{"compound": "Zr-doped Σ3 (111)[1-10] symmetric tilt grain boundary of fcc Rh", "system": "substitutional for Rh in the GB plane, 0.75 nm² per solute", "method": "DFT (r2SCAN)", "remark": "this method missed its lab check", "E_seg vs. substitutional solute in bulk Rh (E_seg < 0: segregation favored) [eV]": 0.00}